Compound & Case & Functional & Remark & Log10 of the defect's diffusivity in cm²/s (at 100 °C, Fermi level at the conduction band minimum, with trapping at charge -1) & Log10 of the defect's diffusivity in cm²/s (at 200 °C, Fermi level at the conduction band minimum, with trapping at charge -1) & Log10 of the defect's diffusivity in cm²/s (at 300 °C, Fermi level at the conduction band minimum, with trapping at charge -1) & Log10 of the defect's diffusivity in cm²/s (at 400 °C, Fermi level at the conduction band minimum, with trapping at charge -1) \\
\hline
H_i in amorphous InGaZnO$_4$ with a low mass density of 5.24 g/cm³ & 168-atom supercell, sample 4 & r2SCAN + transition-state theory & a learned potential made the glass; the activation energy is too high, to judge by measurements & -18.2 & -14.9 & -12.7 & -11.2 \\